orthorhombic Be2ZnN2 in Cmc2_1 by r2SCAN meta-GGA -> E_form -0.7 eV/atom